Calculated properties

Q: What does r2SCAN give for intermetallic MgZrZn in P4/nmm?
A: The density is 5.134 g/cm³, the mean distance to the nearest neighbour is 2.856 Å, the lattice constant a is 3.121 Å, the lattice constant c is 12.02 Å and the mean distance from the Zr site to its 13 nearest neighbours is 3.143 Å.

Task: estimate the PET-MAD-S 1.6 (machine-learned potential) result for Cs₂RbSbF₆ in R3.
Answer: formation energy -2.83 eV per atom